Computed values

r2SCAN+rVV10 gives SrGeI4 (P21/m) an energy cost of exfoliation per unit area (ΔE_exf) of 11.0 meV/Å^2.